PET-OMat-S (machine-learned potential) predicts that TaV₅Si₂ (space group P4̄m2) has a bulk modulus of 176 GPa.
TM gives HgSiO₃ (space group R3̄c) a hole mass (harmonic mean over directions) of 2.369 m_e.
HSE06 predicts that substitutional aluminum on the germanium site (next to 4 Sn) in SnGe₂ (space group I4̄m2) (1 in 20) has a substitution energy of 0.59 eV.
PBEsol gives a (100) film of Zr4PtCu (about 10 Å thick, with Hf for the outermost Zr) a density of states within about 0.2 eV of the Fermi level of 1.091 states/eV per atom.
HSE06 gives substitutional hydrogen on the oxygen site (2-fold site) in In₂Ti₂O₇ (space group C2/m) (1 in 21) (remark: doubtful: it includes the strain energy of another functional's geometry) a substitution energy of 5.33 eV.
PET-OMat-S (machine-learned potential) predicts that a neutral missing gallium atom (7-fold site) in BaCo₂Ga₃ (space group Cmcm) (24-atom cell, from the pure elements) has a defect formation energy of 2.28 eV.
vdW-DF2 gives the (110) surface of Sc5IrNi4 (space group P4/mmm) (6.6 Å film) (remark: doubtful) a density of states within about 0.2 eV of the Fermi level of 0.754 states/eV per atom.
r2SCAN gives MgTi₄N₅ (space group Immm) a density of states within about 0.2 eV of the Fermi level of 0.314 states/eV per atom.
PBEsol gives the (100) surface of CaNiPN (space group P4/nmm) (5.4 Å film) a work function of 3.33 eV.
rSCAN predicts that the (100) surface of BaGaAl (space group P4/nmm) (11.1 Å film) has a work function of 2.78 eV.
r2SCAN+SOC gives substitutional bismuth on the tin site in Y₃RhPd₂Sn₃ (space group P31m) (1 in 9) (remark: doubtful: it includes the strain energy of another functional's geometry) a substitution energy of 0.49 eV.
r2SCAN gives the (100) surface of K2HgSeTe (space group P21/m) (15.9 Å film) a calculated band gap of 1.27 eV.